Simulation summary

LC-ωPBE-D3(BJ)/SMD//B3LYP-D4 run on aqueous cleavage of the Si-O bond of Si(OSi(OH)3)F2-OSi(OH)3 (a cluster model of SiO2) by OH⁻, with 3 extra explicit water molecules and 1 M etchant, via an associative route (remark: this method missed its lab check; the change with temperature is unreliable) finished: base-10 logarithm of the per-bond Eyring rate in s⁻¹ at 80 °C and an etchant concentration of 1 mol L⁻¹ = 4.9
r²SCAN-D4/SMD//B3LYP-D4 run on aqueous cleavage of the Zn-O bond of Zn(OH)(H2O)2-OSn(OH)3 (a cluster model of an oxide of In, Ga, Zn or Sn, such as IGZO or ITO) by water, pure-water hydrolysis, 3 explicit water molecules added (remark: this method missed its lab check; the change with temperature is unreliable; the metal has fewer neighbors than in many solids, so may react far more easily than its film; the metal may hold too few waters; ωB97M-V's barriers on metals are below measured ones; forms with a further bridge, which can be much lower, were left out) finished: log10 k (Eyring, per bond, k in s⁻¹, 80 °C, pure water) = 9.2, log10 k (Eyring, per bond, k in s⁻¹, 160 °C, pure water) = 9.9
DLPNO-CCSD(T)/CBS//B3LYP-D4 plus ωB97M-V/SMD solvation run on breaking of the silicon-silicon bond in SiHF2-SiH3 (a molecular model of silicon) by HF under aqueous conditions, with 3 extra explicit water molecules and 1 M etchant, via an associative route (remark: this method missed its lab check; the change with temperature is unreliable) finished: base-10 logarithm of the per-bond Eyring rate in s⁻¹ at 80 °C and an etchant concentration of 1 mol L⁻¹ = -1.0
r²SCAN-D4/SMD//B3LYP-D4 run on splitting of Si(OSiH3)F2-OSiH3 (model cluster for SiO2) at its Si–O bond by aqueous HF with two etchant molecules taking part, microsolvated by 3 additional H2O, c(preassociated etchant) = 1 mol/L, associative path (remark: this method missed its lab check; the change with temperature is unreliable) finished: log10 of the pseudo-first-order Eyring rate constant per bond in s⁻¹ at 80 °C and 1 mol/L preassociated etchant = 4.1
DLPNO-CCSD(T)/CBS//B3LYP-D4 plus ωB97M-V/SMD solvation run on breaking of the B–O bond in the [B(OH)F2-OSiH3]⁻ cluster model of borosilicate glass by aqueous HF2⁻, dissociative mechanism, 3 additional explicit waters, etchant concentration 1 mol/L (remark: this method missed its lab check; the change with temperature is unreliable; continuum solvation is poor at so high a charge; rough, as its top isn't a saddle) finished: base-10 logarithm of the per-bond Eyring rate in s⁻¹ at 80 °C and an etchant concentration of 1 mol L⁻¹ = -1.7
r²SCAN-D4/SMD//B3LYP-D4 run on aqueous cleavage of the Hf-N bond of Hf(NH2)3-NHHf(NH2)3 (a cluster model of a nitrogen-rich nitride of Hf) by OH⁻, hydrolysis reaction, 3 additional explicit waters, etchant concentration 1 mol/L (remark: this method missed its lab check; the change with temperature is unreliable; the metal has fewer neighbors than in many solids, so may react far more easily than its film; the metal may hold too few waters; ωB97M-V's barriers on metals are below measured ones; forms with a further bridge, which can be much lower, were left out) finished: base-10 logarithm of the per-bond Eyring rate in s⁻¹ at 80 °C and an etchant concentration of 1 mol L⁻¹ = 5.9
ωB97M-V/C-PCM//B3LYP-D4 run on Si cluster model Si(SiH3)2F-H undergoing Si-H oxidation by aqueous HO2⁻, 1 M etchant, +3 explicit H2O, multi-step oxidation (remark: this method missed its lab check; the change with temperature is unreliable; probably too high, as this functional overestimates saddles with a long O-O bond) finished: base-10 logarithm of the per-bond Eyring rate in s⁻¹ at 80 °C and an etchant concentration of 1 mol L⁻¹ = 1.9
ωB97M-V/C-PCM//B3LYP-D4 run on NH2O⁻-induced splitting of Si(OH)F2-OSiH3 (SiO2 model cluster) at its Si–O bond under aqueous conditions, with 3 extra explicit water molecules and 1 M etchant, via an associative route (remark: this method missed its lab check; the change with temperature is unreliable) finished: base-10 logarithm of the per-bond Eyring rate in s⁻¹ at 80 °C and an etchant concentration of 1 mol L⁻¹ = 1.3
PBE0-D3(BJ)/SMD//B3LYP-D4 run on aqueous cleavage of the Sn-O bond of Sn(OH)3-OIn(OH)2(H2O) (a cluster model of an oxide of In, Ga, Zn or Sn, such as IGZO or ITO) by HCl, 3 extra explicit H2O, [preassociated etchant] = 1 M, via initial coordination of the entering group to the metal (remark: this method missed its lab check; the change with temperature is unreliable; the metal has fewer neighbors than in many solids, so may react far more easily than its film; the metal may hold too few waters; ωB97M-V's barriers on metals are below measured ones; forms with a further bridge, which can be much lower, were left out) finished: log10 of the pseudo-first-order Eyring rate constant per bond in s⁻¹ at 80 °C and 1 mol/L preassociated etchant = 4.3
r²SCAN-D4/SMD//B3LYP-D4 run on cleavage of the Si–O bond in Si(CH3)2(OH)-OSiH3, a molecular model of low-k organosilicate glass, by aqueous H3PO4, reactants plus 3 explicit H2O, etchant conc. 1 M, direct non-adduct route (remark: this method missed its lab check; the change with temperature is unreliable) finished: base-10 logarithm of the per-bond Eyring rate in s⁻¹ at 80 °C and an etchant concentration of 1 mol L⁻¹ = -2.2, base-10 logarithm of the per-bond Eyring rate in s⁻¹ at 160 °C and an etchant concentration of 1 mol L⁻¹ = -1.4
PBE0-D3(BJ)/SMD//B3LYP-D4 run on aqueous-phase reaction of HF with SiH2(OH)–OSiH3 (hydrogen silsesquioxane cluster model) that breaks the Si–O bond, with 3 extra explicit water molecules and 1 M etchant, via an associative route (remark: this method missed its lab check; the change with temperature is unreliable) finished: base-10 logarithm of the per-bond Eyring rate in s⁻¹ at 80 °C and an etchant concentration of 1 mol L⁻¹ = 4.8
PBE0-D3(BJ)/SMD//B3LYP-D4 run on the aqueous cleavage of the Si-H bond of Si(NH2)3-H (a cluster model of hydrogen-rich nitride or polysilazane) by water, 3 further explicit waters, in pure water, associative path (remark: this method missed its lab check; the change with temperature is unreliable; probably overstates the barrier, as another protonated group would leave first) finished: log10 k (Eyring, per bond, k in s⁻¹, 80 °C, pure water) = -1.1, log10 k (Eyring, per bond, k in s⁻¹, 160 °C, pure water) = 1.1
r²SCAN-D4/SMD//B3LYP-D4 run on the aqueous cleavage of the In-P bond of In(OH)2(H2O)-PH2 (a cluster model of InP) by acetic acid, 3 further explicit waters, etchant at 1 mol/L, a path on which the metal first binds the new group (remark: this method missed its lab check; the change with temperature is unreliable; the metal has fewer neighbors than in many solids, so may react far more easily than its film; the metal may hold too few waters; ωB97M-V's barriers on metals are below measured ones) finished: base-10 logarithm of the per-bond Eyring rate in s⁻¹ at 80 °C and an etchant concentration of 1 mol L⁻¹ = 0.1
PBE0-D3(BJ)/SMD//B3LYP-D4 run on hydrolysis of the Ga–Sb bond in the GaSb cluster model Ga(OH)2(H2O)-SbH2 by H2O in aqueous solution, pure-water hydrolysis, 3 explicit water molecules added (remark: this method missed its lab check; the change with temperature is unreliable; the metal has fewer neighbors than in many solids, so may react far more easily than its film; the metal may hold too few waters; ωB97M-V's barriers on metals are below measured ones) finished: log10 k (Eyring, per bond, k in s⁻¹, 80 °C, pure water) = -1.3, log10 k (Eyring, per bond, k in s⁻¹, 160 °C, pure water) = -0.2
ωB97M-V/C-PCM//B3LYP-D4 run on aqueous oxidation of the Si-Si bond of SiH2-SiH2 in the ring SiH2(SiH2)3 (a cluster model of amorphous silicon) by H2O2, 3 extra explicit waters, c(etchant) = 1 mol/L, oxidation in one step (remark: this method missed its lab check; the change with temperature is unreliable) finished: base-10 logarithm of the per-bond Eyring rate in s⁻¹ at 80 °C and an etchant concentration of 1 mol L⁻¹ = -7.1
r²SCAN-D4/SMD//B3LYP-D4 run on silicon nitride wet-etch step in which aqueous H3O⁺ breaks the Si-N bond of the model cluster Si(NH2)2F-NHSiH3 by acid hydrolysis, with 3 extra explicit water molecules and 1 M etchant, via an associative route (remark: this method missed its lab check; the change with temperature is unreliable; probably overstates the barrier, as another protonated group would leave first; ωB97M-V's Si-N barriers are far below those from measured etch rates) finished: base-10 logarithm of the per-bond Eyring rate in s⁻¹ at 80 °C and an etchant concentration of 1 mol L⁻¹ = 9.0, base-10 logarithm of the per-bond Eyring rate in s⁻¹ at 160 °C and an etchant concentration of 1 mol L⁻¹ = 8.7
LC-ωPBE-D3(BJ)/SMD//B3LYP-D4 run on oxidation of the Si-Si bond in the silicon cluster model Si(SiH3)2(OH)-SiH3 by HOCl in aqueous solution, 3 extra explicit waters, c(etchant) = 1 mol/L, oxidation in one step (remark: this method missed its lab check; the change with temperature is unreliable) finished: base-10 logarithm of the per-bond Eyring rate in s⁻¹ at 80 °C and an etchant concentration of 1 mol L⁻¹ = -1.1
r²SCAN-D4/SMD//B3LYP-D4 run on aqueous-phase Si–N bond breaking by H3PO4 in silicon nitride modeled by the SiF3-NH2 cluster, with 3 extra explicit water molecules and 1 M etchant, via an associative route (remark: this method missed its lab check; the change with temperature is unreliable; another path, with a much lower barrier, may be taken instead; ωB97M-V's Si-N barriers are far below those from measured etch rates) finished: base-10 logarithm of the per-bond Eyring rate in s⁻¹ at 80 °C and an etchant concentration of 1 mol L⁻¹ = 3.2, base-10 logarithm of the per-bond Eyring rate in s⁻¹ at 160 °C and an etchant concentration of 1 mol L⁻¹ = 5.0
ωB97M-V/C-PCM//B3LYP-D4 run on hydrolytic cleavage of the Ge-Ge bond of Ge(OH)3-GeH3 in liquid water (cluster model for Ge), neat H₂O, associative path, 3 added explicit H₂O (remark: this method missed its lab check; the change with temperature is unreliable; ωB97M-V's barriers for Ge and SiGe are far above those from measured etch rates) finished: log10 k (Eyring, per bond, k in s⁻¹, 80 °C, pure water) = -12.7, log10 k (Eyring, per bond, k in s⁻¹, 160 °C, pure water) = -9.6
LC-ωPBE-D3(BJ)/SMD//B3LYP-D4 run on aqueous cleavage of the Ge-F bond of [GeF5-F]²⁻ by acid hydrolysis with H3O⁺, dissociative mechanism, 3 additional explicit waters, etchant concentration 1 mol/L (remark: this method missed its lab check; the change with temperature is unreliable) finished: base-10 logarithm of the per-bond Eyring rate in s⁻¹ at 80 °C and an etchant concentration of 1 mol L⁻¹ = 0.8, base-10 logarithm of the per-bond Eyring rate in s⁻¹ at 160 °C and an etchant concentration of 1 mol L⁻¹ = 1.3
LC-ωPBE-D3(BJ)/SMD//B3LYP-D4 run on aqueous oxidation of the Si-C bond of Si(OH)3-CH2SiH3 (a cluster model of SiC or SiCO) by H2O2 with F⁻, stepwise oxidation mechanism, with 3 additional explicit waters, etchant as a preformed complex at 1 M (remark: this method missed its lab check; the change with temperature is unreliable) finished: log10 of the pseudo-first-order Eyring rate constant per bond in s⁻¹ at 80 °C and 1 mol/L preassociated etchant = -15.7
r²SCAN-D4/SMD//B3LYP-D4 run on the aqueous cleavage of the Ga-O bond of Ga(OH)2(H2O)-OSi(OH)3 (a cluster model of a silicate of Ga) by HF with H3O⁺, 3 further explicit waters, etchant at 1 mol/L, its parts already together, a path on which the metal first binds the new group (remark: this method missed its lab check; the change with temperature is unreliable; the metal has fewer neighbors than in many solids, so may react far more easily than its film; the metal may hold too few waters; ωB97M-V's barriers on metals are below measured ones; forms with a further bridge, which can be much lower, were left out) finished: log10 of the pseudo-first-order Eyring rate constant per bond in s⁻¹ at 80 °C and 1 mol/L preassociated etchant = 7.4
r²SCAN-D4/SMD//B3LYP-D4 run on the aqueous cleavage of the Ti-O bond of Ti(OH)2F-OTi(OH)3 (a cluster model of TiO2) by H2O2 (keeping its O-O bond), 3 further explicit waters, etchant at 1 mol/L, a path on which the metal first binds the new group (remark: this method missed its lab check; the change with temperature is unreliable; the metal has fewer neighbors than in many solids, so may react far more easily than its film; the metal may hold too few waters; ωB97M-V's barriers on metals are below measured ones; forms with a further bridge, which can be much lower, were left out) finished: base-10 logarithm of the per-bond Eyring rate in s⁻¹ at 80 °C and an etchant concentration of 1 mol L⁻¹ = 6.7
ωB97M-V/C-PCM//B3LYP-D4 run on OH⁻-induced splitting of SiH(SiH3)2-GeH3 (SiGe model cluster) at its Si–Ge bond under aqueous conditions, with 3 extra explicit water molecules and 1 M etchant, via an associative route (remark: this method missed its lab check; the change with temperature is unreliable; ωB97M-V's barriers for Ge and SiGe are far above those from measured etch rates) finished: base-10 logarithm of the per-bond Eyring rate in s⁻¹ at 80 °C and an etchant concentration of 1 mol L⁻¹ = 3.9
ωB97M-V/C-PCM//B3LYP-D4 run on water-induced Zr–N bond breaking at an oxidized zirconium nitride surface under aqueous conditions (cluster model: ZrF3-NHZr(OH)3), pure-water hydrolysis, 3 explicit water molecules added (remark: this method missed its lab check; the change with temperature is unreliable; the metal has fewer neighbors than in many solids, so may react far more easily than its film; the metal may hold too few waters; ωB97M-V's barriers on metals are below measured ones; forms with a further bridge, which can be much lower, were left out) finished: log10 k (Eyring, per bond, k in s⁻¹, 80 °C, pure water) = -2.1, log10 k (Eyring, per bond, k in s⁻¹, 160 °C, pure water) = 0.7
PBE0-D3(BJ)/SMD//B3LYP-D4 run on F⁻-induced Si–N bond scission in Si(OH)3-NH2 (a cluster representing silicon nitride) in water, with 4 extra explicit water molecules and 1 M etchant, via an associative route (remark: this method missed its lab check; the change with temperature is unreliable; ωB97M-V's Si-N barriers are far below those from measured etch rates) finished: base-10 logarithm of the per-bond Eyring rate in s⁻¹ at 80 °C and an etchant concentration of 1 mol L⁻¹ = 4.7
ωB97M-V/C-PCM//B3LYP-D4 run on Ge wet-etch step modeled by Ge-Ge cleavage of the GeH(GeH3)(OH)-GeH3 cluster with F⁻(aq), reactants plus 3 explicit H2O, etchant conc. 1 M, direct non-adduct route (remark: this method missed its lab check; the change with temperature is unreliable; ωB97M-V's barriers for Ge and SiGe are far above those from measured etch rates) finished: base-10 logarithm of the per-bond Eyring rate in s⁻¹ at 80 °C and an etchant concentration of 1 mol L⁻¹ = -5.6
ωB97M-V/C-PCM//B3LYP-D4 run on aqueous cleavage of the Ge-O bond of Ge(GeH3)3-OH (a cluster model of germanium) by HF2⁻, with 3 extra explicit water molecules and 1 M etchant, via an associative route (remark: this method missed its lab check; the change with temperature is unreliable) finished: base-10 logarithm of the per-bond Eyring rate in s⁻¹ at 80 °C and an etchant concentration of 1 mol L⁻¹ = 2.4
LC-ωPBE-D3(BJ)/SMD//B3LYP-D4 run on Si–H bond cleavage in SiF3-H by HF2⁻ in aqueous solution, with 3 extra explicit water molecules and 1 M etchant, via an associative route (remark: this method missed its lab check; the change with temperature is unreliable; rough, as its top isn't a saddle) finished: base-10 logarithm of the per-bond Eyring rate in s⁻¹ at 80 °C and an etchant concentration of 1 mol L⁻¹ = 6.8
r²SCAN-D4/SMD//B3LYP-D4 run on Si–H bond cleavage in Si(OH)2F-H by HF2⁻ in aqueous solution, with 3 extra explicit water molecules and 1 M etchant, via an associative route (remark: this method missed its lab check; the change with temperature is unreliable) finished: base-10 logarithm of the per-bond Eyring rate in s⁻¹ at 80 °C and an etchant concentration of 1 mol L⁻¹ = 6.5
r²SCAN-D4/SMD//B3LYP-D4 run on hydrolysis of the Si–O bond in the SiO2 cluster model SiF3-OSi(OSiH3)3 by H2O in aqueous solution, neat H₂O, associative path, 3 added explicit H₂O (remark: this method missed its lab check; the change with temperature is unreliable) finished: log10 k (Eyring, per bond, k in s⁻¹, 80 °C, pure water) = 7.5, log10 k (Eyring, per bond, k in s⁻¹, 160 °C, pure water) = 6.7
r²SCAN-D4/SMD//B3LYP-D4 run on aqueous cleavage of the Sn-O bond of Sn(OH)3-OIn(OH)2(H2O) (a cluster model of an oxide of In, Ga, Zn or Sn, such as IGZO or ITO) by oxalic acid, extra explicit waters: 3, etchant: 1 M, path: new group binds to the metal first (remark: this method missed its lab check; the change with temperature is unreliable; the metal has fewer neighbors than in many solids, so may react far more easily than its film; the metal may hold too few waters; ωB97M-V's barriers on metals are below measured ones; forms with a further bridge, which can be much lower, were left out) finished: base-10 logarithm of the per-bond Eyring rate in s⁻¹ at 80 °C and an etchant concentration of 1 mol L⁻¹ = 2.9